DFT results

HSE06 hybrid DFT run on C_O point defect close to the interface of amorphous Al2O3 on amorphous InGaZn4O7, 6.6 Å into the a-InGaZn4O7 from interface 1 (remark: one site in one model; the glass itself may hold the carrier; includes a wider rearrangement of the stack; an unsure charge correction; this method missed its lab check) finished: ε(+4/+2) − E_VBM, a-InGaZn4O7 = 2.20 eV